With PET-OMat-S+D3(BJ) (machine-learned potential), we obtain for orthorhombic Sn2Pt2NbSc (Pmn21) an incompressibility of 140 GPa. With MACE-MPA-0 (machine-learned potential), we obtain for AlIn3Ge4O14 (R-3m) an incompressibility of 187 GPa. With PBEsol, we obtain for rhombohedral Zr4C3P (R-3m) an incompressibility of 206 GPa. Calculations on cubic AlNiCoNb (F-43m) with PET-OMat-S (machine-learned potential) yield an incompressibility of 188 GPa. With PBEsol, we obtain for monoclinic Sc3La3As2S (Cm) (remark: doubtful: the cells may differ in a second way, such as a distortion that only some of them made, so their differences needn't come from the stated change) an incompressibility of 61 GPa. Calculations on LaAuGaAl2 (Imm2) with PBEsol yield an incompressibility of 92 GPa. With r2SCAN+rVV10, we obtain for trigonal Sn2GeBr6 (P-31m) an incompressibility of 17 GPa. Calculations on cubic MnW2Ti (F-43m) with r2SCAN yield an incompressibility of 252 GPa. Calculations on hexagonal ZnCu3Ca2 (P63/mmc) with MACE-MPA-0 (machine-learned potential) yield an incompressibility of 55 GPa. Calculations on trigonal AlAsSiS (P3m1) with rVV10 yield an incompressibility of 35 GPa. With PBEsol, we obtain for rhombohedral PtBa2 (R-3m) an incompressibility of 15 GPa. Calculations on Pd6Au5Ag (P2/m) with PET-MAD-S 1.6 (machine-learned potential) yield an incompressibility of 138 GPa.